At the rev-vdW-DF2 level, MoF6 on Mo(321) with 10.8 preadsorbed F atoms per nm² (A = 1.11 nm²) (remark: it may split as it lands) shows a net QTAIM charge on the adsorbate of -0.79 e, an adsorption-induced work function change of 0.73 eV and a wavenumber of the stiffest harmonic adsorbate mode of 704 cm⁻¹.

At the RPBE+D4 level, Ru at the coincidence interface of Cu(111) with two sheets of 2H-MoS2 (areal solute density 1/1.04 nm⁻², commensurate 19:12 surface cells, θ = 6.6°, ε(MoS2) = -0.2%, -0.2%) (remark: not checked against measurements; an idealized interface, with no sites tried inside the MoS2) shows an impurity segregation energy from substitutional solution in bulk copper, energetically most favourable site (negative if bound) of -0.73 eV.

According to ωB97M-V//r2SCAN+rVV10, W(NtBu)2(NMe2)2 adsorbed on bare GaAs(110) (molecular adsorbate, areal density 0.55 nm⁻²) (remark: the same calculation in r2SCAN+rVV10 missed its lab check) has an adsorbate binding energy E_b (more negative = stronger binding) of -1.64 eV.

At the r2SCAN on r2SCAN+rVV10 geometries level, an N atom (bonded to 2 C and Hf, and to Hf of the surface; N-C 1.47 Å, N-Hf 2.29 Å, N-surface Hf 2.22 Å) of intact adsorbed HfCp(NMe2)3 on bare m-HfO2(001) surface (surface coverage 0.95 nm⁻²) (remark: the surface is metastable, as it has a lower form; partly dissociated, with a bond stretched by over 18%; a bond of the surface opens) shows a Bader charge on N in the ground state of -1.30 e, a N Bader charge (core-hole state, incl. hole charge) of -1.22 e and a change in adsorbate Bader electron population from the ground state to the core-hole state (overestimates electron transfer) of 0.23.

At the DFT (r2SCAN) level, NbOI2-structured monolayer TiOI2 (in a form with the cell's two metals shifted opposite ways, on its own relaxed lattice) (remark: not checked against measurements) shows an E_tot − E_tot(polar) of 4.44 meV per 8-atom cell.

At the HISS + one-dimensional multiphonon theory with HSE06 coupling level, a Zn–vacancy defect pair (Zn_Al–V_N) in wurtzite aluminum nitride (P63mc, No. 186) (M_tot = 1 μ_B at q = +1, M_tot = 0 μ_B at q = 0) (remark: depends on where the coupling is taken; such values missed their lab check badly, and real capture can be far faster) shows a direct MPE hole capture cross section at 300 K (initial charge 0) of 1.7e-17 cm².

According to DD-PBE0 on HSE06 geometries, Ru replacing Al in sapphire (aluminium oxide) (charge 0, spin 1/2, about C3 symmetry, nucleus: Al with 6 O at 1.85 to 1.97 Å, 2.81 Å from the atom with the most spin, mean of 3 alike) (remark: the isotropic part lacks core polarization) has a ²⁷Al isotropic hyperfine coupling constant of 4.52 MHz and an axial part b of the aluminum-27 hyperfine interaction (A∥ = A_iso + 2b) of 0.79 MHz.

According to HSE06 on r2SCAN geometries, an O atom (bonded to 2 In and 1 Ga; 2.90 Å from the defect) at an O vacancy holding one H (charge +1; as H on metal; the missing O was bonded to 2 In and 2 Ga; nearest metals Ga at 2.1 Å, In at 2.2 Å, Ga at 2.4 Å, In at 2.9 Å and In at 3.4 Å) in amorphous ternary oxide containing indium and gallium in a mole ratio of 1 to 1 (remark: such values missed their lab check; a learned potential made the glass; the structure isn't a minimum in HSE06) has a ¹⁷O NMR quadrupolar coupling parameter C_Q of 6.07 MHz.

At the level of a mean-field microkinetic model on optB88-vdW//rev-vdW-DF2 (worse than guessing on published processes), the thermal Ni(tmeda)Cl2/H2 ALD process for Ni on Ni(111) (doses: 10 Pa for 2 s then 100 Pa for 10 s, with 5 s purges, tmeda: tetramethylethylenediamine) (remark: this model missed its lab check; the model has no sink for the precursor's carbon, so any that stays limits growth) shows a low-temperature edge of the ALD window for temperatures scanned from 50 to 400 °C of 150 °C.

At the HSE06 on r2SCAN geometries level, a Zn atom (bonded to 4 O at 1.91 to 2.03 Å) in amorphous ternary oxide containing gallium and zinc in a mole ratio of 1 to 2 (undefected host, quenched structure no. 4) (remark: such values missed their lab check; a learned potential made the glass) shows a QCC C_Q for Zn-67 of -22.4 MHz.

At the r2SCAN+rVV10 level, the reaction OH* + H* → H2O(g) (recombinative desorption) at an adatom and the nearest rest atom (N-H and Ga-OH) on otherwise H-terminated GaN(0001)-(2×2) with N adatoms (surface supercell of 1.05 nm²) (remark: the saddle may be that of another motion) shows a R(H-O) in the transition-state geometry, new bond of 0.97 Å, a TS bond length of the N–H bond that is cleaved of 2.94 Å, a TS bond length of the Ga–O bond that is cleaved of 2.16 Å and a lower bound on the imaginary frequency of the transition state of 361 cm⁻¹.

According to HSE06 on r2SCAN geometries, an O atom (bonded to 2 In and 2 Zn; 2.62 Å from the defect) at an O vacancy with one H 3.0 Å away (charge -1; as H on metal; the missing O was bonded to 1 In and 3 Zn; the metals nearest to the vacant site are Zn at 1.4 Å, Zn at 1.5 Å, In at 2.1 Å, Zn at 2.5 Å and Zn at 3.2 Å) in amorphous In-Zn oxide (In:Zn = 1:3) (remark: such values missed their lab check; a learned potential made the glass; it may ionize in a larger cell; metals trap two of the electrons, and in HSE06 such forms are almost never as stable as charge +1) has a ¹⁷O NMR quadrupolar coupling parameter C_Q of 3.94 MHz.

At the DFT (r2SCAN) level, an O atom (neighbours Ga at 1.85 Å (which has 4 O), Ga at 1.85 Å (3 O), In at 2.14 Å (6 O); 2.84 Å from the defect) at an O vacancy holding one H (charge 0; as H on metal; the missing O was bonded to 1 In, 1 Ga and 2 Zn; nearest metals Ga at 2.0 Å, Zn at 2.2 Å, In at 2.3 Å, Zn at 2.4 Å and In at 3.5 Å) in amorphous InGaZnO4 (remark: not checked against measurements; a learned potential made the glass; it may ionize in a larger cell; this form is never the stable one in HSE06) shows an isotropic component of the ¹⁷O hyperfine tensor of -57.1 MHz, a smallest-magnitude principal component of the oxygen-17 hyperfine interaction of -49.2 MHz, an intermediate-magnitude ¹⁷O A-tensor principal component of -49.4 MHz and a largest-magnitude principal value of the ¹⁷O hyperfine tensor of -72.6 MHz.

According to DFT (r2SCAN), a Ga atom (bonded to 4 O at 1.83 to 1.86 Å) in amorphous ternary oxide containing gallium and zinc in a mole ratio of 5 to 1 (undefected host, quenched structure no. 3) (remark: such values missed their lab check; a learned potential made the glass) has a quadrupole interaction constant C_Q of the ⁷¹Ga nucleus of 3.9 MHz and an EFG tensor asymmetry of 0.33.

At the DFT (LDA) level, an NbOI2-type monolayer of NbOI2 (at +4% strain along the metal-oxygen chain axis with the other axis held, in a form with no polar shift, on the polar form's lattice) (remark: not checked against measurements) shows an E_tot − E_tot(polar) of 150.98 meV per 8-atom cell.

According to harmonic transition-state theory on RPBE//rev-vdW-DF2, TiBr4* → TiBr3* + Br* on Al3Ti(110), Al-terminated, 3.6 CH3CH(CH2)CH3 nm⁻² precoverage (A = 1.4 nm²) (remark: the layer rearranges into a higher form than its reference, and a lower one may exist; may be too fast, as any rise to the separated fragments isn't counted) has a decadic logarithm of the reactive sticking coefficient at 300 °C in the absence of blocking by the layer of -35.7.

According to RPBE//rev-vdW-DF2, the reaction Rh(EtCp)(cod)* → Rh(cyclo[C(CHCH3)CHCHCHCH])(cod)* + H* on Rh(211) precovered with 7.9 NH per nm² (1.78 nm² cell, cod: 1,5-cyclooctadiene) (remark: it binds differently on the clean surface) has an E_TS(covered) − E_TS(clean), both relative to the gas phase of 0.17 eV.

At the DFT (r2SCAN) level, a Ge dangling bond back-bonded to three Ge atoms near the HfO2/Ge(001) interface (0.6 Å into the Ge from interface 1, the upper (001) face of Ge against HfO2, total charge +1, reaction: Ge-H → bare Ge + H in a nearby bond) (remark: one path at one site in one model; a route with other bond changes is lower; an end point may not be fully relaxed; more than one step, with one saddle converged; not checked against measurements) shows an energy of the transition state relative to the neutral passivated site alone and a hole at the valence-band edge of Ge of 2.15 eV.

According to DFT (r2SCAN), interstitial C at the coincidence interface of Al-terminated θ-CuAl2(001) with TiN(001) (most stable interstitial site that displaces no host atom, one solute atom per 0.72 nm², matched at 1:4 surface cells, rotated by 0°, TiN strained by 0.3% and 0.3%) (remark: not checked against measurements; an idealized interface, with no sites tried inside the TiN) has a ΔE_seg (bulk interstitial reference in CuAl2, negative = segregation favored) of 0.12 eV.

According to r2SCAN+rVV10 on rescaled r2SCAN geometries, N trapped at a vacancy of Al in Ni3Al (Pm-3m) (remark: not checked against measurements; run without spin, though r2SCAN would give the crystal moments) has a log10 of the vacancy concentration per host atom required to trap 50% of the N at 100 °C of -7.8, a log10 of the vacancy concentration per host atom required to trap 50% of the N at 400 °C of -5.2 and a log10 of the vacancy concentration per host atom required to trap 50% of the N at 800 °C of -4.0.

At the RPBE//r2SCAN+rVV10 level, the reaction Pd(Me2amd)2* → Pd vacancy + Pd(Me2amd)2(g) (Me2amd = N,N'-dimethylacetamidinate) at a top Pd atom (originally bonded to 4 Cl) on α-PdCl2(110) slab (cell area 1.55 nm²) (remark: not checked against measurements) shows an energy required for desorption of the etch product of 1.01 eV.

At the HSE06 on r2SCAN geometries level, an O atom (bonded to 1 Ga and 2 Zn at 1.79 to 1.95 Å) in amorphous Ga-Zn oxide (Ga:Zn = 1:1) (defect-free, quenched sample 7) (remark: such values missed their lab check; a learned potential made the glass; the sign means little, as η is near 1) shows a ¹⁷O NMR quadrupolar coupling parameter C_Q of -4.43 MHz.

According to ωB97X-D3(BJ), gaseous YEt2(OH) (name: diethyl(hydroxo)yttrium) has an yttrium–carbon distance (centre to ligand) of 2.337 Å, a r(Y-O) of 2.029 Å, a carbon–yttrium–carbon angle of 116 degrees and a θ(C–Y–O) of 120 degrees.

According to r2SCAN+rVV10, a gain peak (mostly the bend of OH bonded to Si; the higher in wavenumber of 2 such) in the infrared difference spectrum (after less before, reacting groups only, field normal to the surface, 20 cm-1 line width) of the step O-H* + SiMe3(NC4H8) → O-SiMe2(NC4H8)* + CH4 on amorphous SiO2 with 4.1 OH per nm² (1.5 nm² cell) (remark: such values missed their lab check in r2SCAN+rVV10; one small patch, and a learned potential made the glass; the product may have lower forms) has an ω_harm of 1261 cm⁻¹.

At the DFT (r2SCAN) level, the Cl_O defect in a-In-Ga-Zn-O with a cation ratio of In:Ga:Zn = 2:1:2 (O site with Ga–O = 1.82 Å and In–O = 2.17, 2.27, 2.31 Å before defect formation) (remark: a learned potential made the glass; not checked against measurements; one site in one model) shows a Fermi level, counted upwards from the conduction band minimum, at which the ion takes two electrons and parts into a neutral O vacancy and a distant ion (charge +1) of 0.75 eV.

At the hybrid DFT (HSE06) level, Cr replacing Al in rhombohedral lanthanum aluminum oxide (most stable configuration of each charge state) (remark: rough, as the host's stress is far from linear; the supercell may bias an open shell's anisotropy; not checked against measurements) shows a biaxial strain coefficient of the formation energy ((001) plane, tensile strain positive) in charge state +2, Fermi energy at the valence-band maximum of -25 meV/%, a minimum ∂E_form/∂ε over orientations, uniaxial tension along [100] with lateral relaxation, charge state +2, Fermi level at E_v of -16 meV/% and a max. dE_f/dε over orientations (uniaxial stress ∥ [100], tensile ε > 0, q = +2, E_F = E_VBM) of 1 meV/%.

According to HISS, a Si vacancy near the interface of SiO2 on relaxed Si0.25Ge0.75(001) (8.0 Å into the Si0.25Ge0.75 from interface 1, at a site bonded to 3 Ge + 1 Si, Fermi level at the VBM of Si0.25Ge0.75, against Si) (remark: one site in one model; includes a wider rearrangement of the stack; not checked against measurements) has a defect formation energy in charge state -4 of 7.37 eV.

At the DFT (r2SCAN) level, an N dangling bond (backed by three Ga) with O in place of the N near the interface of SiO2 on the polar faces of Al0.25Ga0.75N (1.1 Å into the Al0.25Ga0.75N from interface 2, the N face, (000-1), of Al0.25Ga0.75N against SiO2) (remark: one site in one model; not checked against measurements) shows a ΔE of passivation with O2 and N2 molecular references at E_F = E_midgap(Al0.25Ga0.75N), negative = exothermic of -4.26 eV.

At the harmonic transition-state theory on optB88-vdW//rev-vdW-DF2 level, H transfer to the surface, BH2OC(CH3)(CHC(CH3)(O))* → BHOC(CH3)(CHC(CH3)(O))* + H*, on Co(0001) (remark: the same calculation in rev-vdW-DF2 missed its lab check on barriers; a lower, chelated state may have been missed) shows a 200 °C forward rate constant, log10(k/s⁻¹) of 12.1, a 300 °C forward rate constant, log10(k/s⁻¹) of 12.4 and a 400 °C forward rate constant, log10(k/s⁻¹) of 12.6.

At the ωB97X-D3(BJ) level, the gas-phase TS for protolytic formation of GeCl3OCH2CH3 from GeCl4 and CH3CH2OH with release of HCl (on the singlet surface) shows a length of the developing hydrogen–chlorine bond of 1.61 Å and a MBO of the forming H–Cl bond of 0.46.

According to PBEsol on rescaled r2SCAN geometries, interstitial Br in IrSi (iridium monosilicide) (Pnma, No. 62) (another low-energy configuration, substitutional Br on the Si sublattice with the ejected Si left off-lattice, Br with 6 Ir and 2 Si neighbors and 0.14 Å from the closest Si site of the perfect crystal) (remark: not checked against measurements; the lowest interstitial has a host atom off its site, which may take a high barrier to reach; the small cell strains the interstitial, raising its energy) has a ΔE without ZPE vs. the lowest-energy r2SCAN site (Br next to 6 Ir and 3 Si, host Si off-lattice) of -0.04 eV.

According to TASK on r2SCAN+rVV10 geometries, a shorted metal-ferroelectric-metal structure of Pca2_1 Hf0.5Zr0.5O2(001) with O-terminated RuO2(100) as top and bottom electrodes (8 cation planes thick, ordered alloy, rutile RuO2 strained to fit the film, abrupt single-domain model, polarization counted from cubic fluorite, with 1/2 N added for each outermost cation at its top interface, polarized toward the top interface) (remark: not checked against measurements; sensitive to spin) has an E_z in the film (+z along the out-of-plane polarization) of -2.2 MV/cm.